SnSi3C2Ge2 [Pmm2] (+1.6% biaxial strain in the (001) plane) was studied in PBEsol, where its density of states within about 0.2 eV of the Fermi level equals 0.279 states/eV per atom and its mean in-plane stress, positive in tension equals 1.983 GPa.
magnesium bromide (MgBr2) [R-3m] (on the lattice of MgCl2) was studied in HSE06@PBE, where its calculated smallest direct gap equals 6.022 eV. In the lab, unstrained MgBr2 (P-3m1) shows a band gap of 8.2 eV.
Within AM05, Ba2SnTiO6 [P4/mmm] is found to have a volume of 13 Å³ per atom.
Ta2FeScO8 [Imm2] (on the lattice of ScAlTa2O8) was studied in PBE (remark: doubtful), where its electron effective mass equals 1.82 electron masses.
Within MACE-MPA-0 (machine-learned potential), MgP2O6 [P42/mnm] is found to have a lowest optical phonon at the zone centre (negative if imaginary) of 156.8 cm⁻¹.
Within PBE+D3(BJ), antimony tribromide (SbBr3) [C2/m] (-2.4% uniaxial strain along [100], other dimensions held) is found to have an energy relative to the unstrained cell of 1.814 meV/atom and a uniaxial stress, positive in tension of -0.655 GPa.
PdPtTi2Si4 [Pm] was studied in PET-MAD-S 1.6 (machine-learned potential) (remark: without LO-TO splitting), where its highest zone-center phonon equals 424 cm⁻¹.
aluminum oxychloride (AlOCl) [Pmmn] (+2% uniaxial strain along [100]) was studied in MACE-MPA-0+D3(BJ) (machine-learned potential), where its lowest optical phonon at the zone centre (negative if imaginary) equals 111.9 cm⁻¹.
AlInSc2N4 [Cmmm] (+2% uniaxial strain along [100]) was studied in LAK, where its hole mass (harmonic mean over directions) equals 0.359 m_e, its energy relative to the unstrained cell equals 5.066 meV/atom and its uniaxial stress, positive in tension equals 7.279 GPa.
vanadium disulfide (VS2) [P-3m1] (on the lattice of SnS2) was studied in HSEsol, where its calculated band gap equals 0.0 eV.
Within GFN1-xTB (tight binding), SnSi7C8 [P3m1] (-3% uniaxial strain along [11-20]) is found to have an energy relative to the unstrained cell of 11.81 meV/atom and a uniaxial stress, positive in tension of -11.04 GPa.
Li2KBN2 [I4/mmm] (+1.5% biaxial strain in the (110) plane) was studied in HSE06@PBE, where its calculated smallest direct gap equals 5.193 eV.
Within optB88-vdW, NiFeB [Fmmm] is found to have a magnetic moment of 0.6 μB per atom.
orthorhombic sodium tetrafluoroborate (+2% biaxial strain in the (001) plane) was studied in PBE, where its strain normal to the (001) plane equals -0.599 %.
Within PBE, α-sodium aluminate [R-3m] (+1% uniaxial strain along [1-100]) is found to have a volume of 10 Å³ per atom.
HfSnO4 [P-4m2] was studied in LDA+U, where its volume equals 11 Å³ per atom.